First-principles data

formula	system	functional	remark	log10 k (k in s⁻¹) at 200 °C	log10 k (k in s⁻¹) at 300 °C	log10 k (k in s⁻¹) at 400 °C
outward diffusion of O at the Si/Ti-terminated C54-TiSi2(131) surface	axes a < b < c, 1.4 O atoms/nm², from its most stable site up to 2.15 Å deep to that on the surface	RPBE + harmonic transition-state theory on rescaled rev-vdW-DF2 geometries and vibrations	not checked against measurements; run without spin, though it may be magnetic	11.9	12.1	12.2